Calculated properties

HISS predicts that the (110) surface of Pd₅Ge (C2/m) (4.4 Å film) (remark: doubtful: it includes the strain energy of another functional's geometry) has a surface energy per unit area of 1.33 J/m2. DFT-r2SCAN gives the (112̄0) surface of Au₃Ag₂In₄ (P3m1) (9.0 Å film) a surface energy per unit area of 0.73 J/m2. MGGAC gives Co substituting for Pd in a sheet of PdF4 (1 in 4) a theoretical energy of the lowest unoccupied state relative to the highest occupied state of 0.000 eV. r2SCAN+rVV10 predicts that Si substituting for B (SiB) in MnB₂SnO₆ (R3̄) (1 in 8) has a net spin magnetisation per cell of 19 μ_B and a largest single-site spin moment (m_max) of 4.382 μ_B.